DFT results

| Formula | Space group | System | Method | Remark | Result | lab value |
|---|---|---|---|---|---|---|
| ZrSc7Sb4 | I-42m, no. 121 | - | r2SCAN meta-GGA | without LO-TO splitting | highest phonon wavenumber at q = 0 (without LO–TO splitting) 280 cm^-1 | - |
| Sc2S | P4/nmm, no. 129 | -0.75% (100) biaxial strain | HSE06 hybrid DFT | - | calculated Eg 0.0 eV | - |
| GaAl3AsSb3 | R3m, no. 160 | - | evGW@r2SCAN | - | calculated Eg 1.3 eV | - |
| Ca2N2F | C2/c, no. 15 | biaxially strained by +2% in the (001) plane, cell otherwise fixed | HSE06 hybrid DFT | - | density of states within about 0.2 eV of the Fermi energy 0.152 states/eV per atom; energy relative to the unstrained structure 5.312 meV per atom; avg. in-plane stress (+ = tension) 2.757 GPa | - |
| ScAgPtZn | F-43m, no. 216 | - | DFT-LDA | - | average volume per atom 16 Å³/atom | - |
| Cs2SrSnTe4 | I-42m, no. 121 | lattice fixed to that of Rb2SrSnTe4 | r2SCAN meta-GGA | without LO-TO splitting | highest phonon wavenumber at q = 0 (without LO–TO splitting) 181 cm^-1 | - |
| Hf2SSeTe2 | P3m1, no. 156 | - | rVV10 | - | lattice constant a 3.869 Å; c-axis lattice parameter 12.88 Å; D_calc 7.197 g/cm³; nearest-neighbor distance averaged over all atoms 2.731 Å | - |
| SrH2GeO2BrCl | Cm, no. 8 | - | DFT (PBEsol) | - | average electron effective mass 0.73 m_e | - |
| Ga3AlAsSb3 | P3m1 | - | PET-OMAD-S (machine-learned potential) | - | E_f -0.1 eV atom⁻¹ | - |
| CoB | Cmcm, no. 63 | under +3.38% shear between [010] and [100] | r2SCAN meta-GGA | without LO-TO splitting | highest phonon wavenumber at q = 0 (without LO–TO splitting) 710 cm^-1 | - |
| ordered ScAl0.5In0.5 | Fm-3m, no. 225 | - | HSE06 hybrid DFT | without LO-TO splitting | highest phonon wavenumber at q = 0 (without LO–TO splitting) 248 cm^-1 | - |
| CdBe2STe2 | C222, no. 21 | - | HSE06 hybrid DFT | - | calculated Eg (direct) 1.177 eV; direction-averaged hole mass mh (harmonic mean) 0.306 m_e | - |
| TiMo2Ru3 | P4/mmm, no. 123 | - | HSE06 hybrid DFT | - | calculated Eg 0.0 eV | - |
| WSn | I4/mmm, no. 139 | - | HSE06 hybrid DFT | - | average volume per atom 20 Å³/atom | - |
| SrCaAgBi | F-43m, no. 216 | - | PET-OMAD-S (machine-learned potential) | - | bulk modulus B 36 GPa | - |
| TiAlCo2 | P4/mmm | - | r2SCAN meta-GGA | - | magnetization M 0.3 μB per atom | TiAlCo2 (L2_1, Fm-3m): saturation moment per atom 0.177 μB |